Simulation summary

r2SCAN gives the (110) surface of Li2CuSn in Fm-3m, #225 a surface energy of 0.53 J/m².